DFT results

| formula | space group | system | functional | remark | result |
|---|---|---|---|---|---|
| Ru2Al3 | I4/mmm | Pd migration by the vacancy mechanism, on Ru's site, paired with a vacancy of Ru, rich limits set by the pure elements or spontaneous vacancies, ignoring other compounds | r2SCAN | this method missed its lab check; an upper bound; diffusion in real samples may be far faster | activation energy of diffusion with equilibrium vacancies, Ru-rich 5.81 eV; activation energy of diffusion with equilibrium vacancies, Al-rich 3.90 eV |
| aqueous etching reaction in which HF acts with H₃PO₄ to split the Si–N bond of SiF₃-N(SiH₃)₂ (a model cluster for Si3N4) | - | 3 further explicit waters, etchant at 1 mol/L, its parts already together, associative path | ωB97M-V/SMD//B3LYP-D4 | this method missed its lab check; the change with temperature is unreliable; another of the molecules may react from a side branch more easily; ωB97M-V's Si-N barriers are far below those from measured etch rates | ΔG‡(80 °C, largest rise from reactants or any earlier minimum) 42.9 kJ mol⁻¹; log10(k_Eyring/s⁻¹) per bond at 80 °C with 1 mol/L pre-associated etchant 6.5; ΔG‡(160 °C, largest rise from reactants or any earlier minimum) 59.2 kJ mol⁻¹ |